r2SCAN+rVV10 with HSE06 band edges predicts that Pnnm NiSb2(010) on Cmcm Gd3NbO7(100) (remark: this method failed a lab check: a barrier's change between two metals on one substrate; 4f levels left out) has a φ_Bn of 1.25 eV and a φ_Bp of 3.01 eV. r²SCAN predicts that crystalline HfTa on a-ZrO₂, interfacial oxygen 2 nm⁻² (remark: a learned potential made the glass; this method failed its lab check) has a WF_eff of 3.639 eV. r2SCAN+rVV10 gives Ti₂C (110) on a TiS₃ (001) substrate a shortest interfacial contact distance of 2.29 angstrom and an interface dipole of -1.13 eV. HSE06 gives CuAlS₂ (110) deposited on BeSe (110) (remark: this method missed its lab check) a band offset CBM(CuAlS₂) − CBM(BeSe) of -0.12 eV. r2SCAN with HSE06 band edges gives Mo₃S₄/SiGe (001) (remark: this method failed its lab check) a φ_Bn of 0.56 eV and a φ_Bp of 0.48 eV. r2SCAN+rVV10 with HSE06 band edges predicts that Pnma Sr2Ge(001) on P42/mbc SeO2(100) has a band offset VBM(Sr₂Ge) − VBM(SeO₂) of 3.64 eV and a band offset CBM(Sr₂Ge) − CBM(SeO₂) of -0.59 eV. r²SCAN predicts that ZrN/β-Ga₂O₃ (010) has an interfacial energy σ of 0.08 J/m^2. r²SCAN predicts that largely disordered NbNi on a-ZrO₂ (remark: a learned potential made the glass; this method failed its lab check) has a WF_eff of 4.058 eV. r²SCAN predicts that NbS on β-Ga2O3(001) has an interfacial energy σ of -0.91 J/m^2. r2SCAN+rVV10 gives Pm-3m TiRu(100) on Ibam SiSe2(010) (remark: this method failed a lab check: work of separation) a work of separation (WoS) of 2.48 J/m^2. r²SCAN gives crystalline HfSc on a-Al₂O₃, interfacial oxygen 7 nm⁻² (remark: a learned potential made the glass) a workfunction of the detached gate metal of 3.483 eV and an unrelaxed W_sep of 2.768 J/m^2. r2SCAN with HSE06 band edges predicts that Ru/Si (111) has a φ_Bn of 0.60 eV and a φ_Bp of 0.52 eV. Experimentally, Ru on Si has a Schottky barrier for electrons of 0.76 eV (300 K, n-type; average where reported values spread).